r2SCAN predicts that the (010) surface of InGaAl2Sb4 [Cm] (4.4 Å film) has a computed band gap of 1.47 eV.

HSEsol gives a two-dimensional (2D) nanosheet of TiCrS₄ [P2/m] (1-layer) a computed band gap of 0.00 eV.